Q: What does SCAN give for Ca3AuSn3Ge2 [P31m, no. 157]?
A: The average DOS within approximately ±0.4 eV of the Fermi level is 0.374 states/eV per atom.

Task: estimate the r2SCAN+rVV10 result for BiSbSe4 [P-1, no. 2].
Answer: theoretical E_g 0.82 eV

Q: What does r2SCAN+D3(BJ)-ATM give for the (001) surface of scheelite-type ScVO4 [I41/a] (5.3 Å film)?
A: The γ_surf is 0.81 J/m^2.

Q: What does DFT-r2SCAN give for substitutional Re in Ir [I4/mmm, no. 139] (1 out of 36)?
A: The energy of substitution is -0.76 eV.